First-principles data

When YbCu2Si2 (#139) is calculated with DFT (r2SCAN), the magnetic moment is 0.0 μ_B/atom. We ran rev-vdW-DF2 on umangite (Cu3Se2) and found that its magnetic moment is 0.0 μ_B/atom.